Within r²SCAN+rVV10, a-HfO2–Sc2O3 (87.6 mol% HfO2, 12.4 mol% Sc2O3) (remark: a learned potential made the glass) is found to have an ε∞ of 4.36 and a relative permittivity εr (static) of 20.1.
Within r²SCAN+rVV10, a-Si₁₄.₈Al₁₃.₃La₈.₉O₆₃ (remark: a learned potential made the glass) is found to have a specific mass of 3.78 g/cm3.
Within r²SCAN+rVV10, amorphous C88H12 at 3.036 g/cm³ (remark: a learned potential made the glass; the glass is under strong stress) is found to have a harmonic specific heat at 100 K of 0.0460 J g⁻¹ K⁻¹, a harmonic specific heat at 150 K of 0.144 J g⁻¹ K⁻¹, a harmonic specific heat at 200 K of 0.287 J g⁻¹ K⁻¹, a harmonic specific heat at 250 K of 0.457 J g⁻¹ K⁻¹, a harmonic specific heat at room temperature of 0.635 J g⁻¹ K⁻¹ and a harmonic specific heat at 400 K of 0.972 J g⁻¹ K⁻¹.
amorphous Ge32Si14As11Se43 was studied in r²SCAN+D3 (remark: a learned potential made the glass), where its formation energy equals -0.127 eV/atom.
a-Si71N23C6 (2.488 g/cm3) was studied in r²SCAN+rVV10 (remark: a learned potential made the glass), where its modulus of elasticity equals 148.681 GPa, its mean bond length equals 2.093 angstrom, its formation energy equals -0.194 eV/atom and its hydrostatic pressure equals -3.078 GPa.
Within r²SCAN+rVV10, a-(B2O3)0.399(MgO)0.434(SiO2)0.168 (remark: a learned potential made the glass) is found to have a gravimetric density of 2.364 g/cm3, a modulus of elasticity of 63.406 GPa, an average coordination number of the cations of 3.734, a mean bond length of 1.668 angstrom and a formation energy of -2.716 eV/atom.
Fe78Ta10P12 metallic glass (at.%) was studied in r2SCAN (remark: a learned potential made the glass), where its harmonic specific heat at 100 K equals 0.207 J g⁻¹ K⁻¹, its harmonic specific heat at 150 K equals 0.278 J g⁻¹ K⁻¹, its harmonic specific heat at 200 K equals 0.316 J g⁻¹ K⁻¹, its harmonic specific heat at 250 K equals 0.336 J g⁻¹ K⁻¹, its harmonic specific heat at room temperature equals 0.349 J g⁻¹ K⁻¹ and its harmonic specific heat at 400 K equals 0.363 J g⁻¹ K⁻¹.
Within r2SCAN, a-Ta36Si14N50 (at.%) (remark: a learned potential made the glass; not converged) is found to have a Seebeck coefficient at room temperature of -10.3 μV K⁻¹.
a-Ge21Te65S14 (at.%) was studied in r²SCAN with HSE06's shift (remark: a learned potential made the glass), where its RI at 1550 nm equals 3.950.
Within r²SCAN+rVV10, amorphous Al88Si12 oxynitride with 50% N (remark: a learned potential made the glass) is found to have an average Born dynamical charge of aluminum of 2.69 e, an average Born dynamical charge of nitrogen of -2.34 e, an average Born dynamical charge of oxygen of -2.03 e and an average Born dynamical charge of silicon of 3.00 e.
Within r²SCAN with HSE06's shift, a-(In2O3)0.316(SnO2)0.263(WO3)0.263(ZnO)0.158 (remark: a learned potential made the glass) is found to have a computed Tauc gap of 3.280 eV and a RI at 633 nm of 2.058.
A Sc atom occupying a Ta site (Sc_Ta) in a-O71.43Ta28.57 (average over sites, Fermi level at the valence band maximum, relative to hcp Sc and bcc Ta metals) was studied in r2SCAN (remark: the same calculation in HSE06 failed its lab check; a learned potential made the glass), where its formation energy in charge state 0 equals 2.44 eV, its formation energy in charge state -1 equals 3.70 eV and its formation energy in charge state -2 equals 4.33 eV.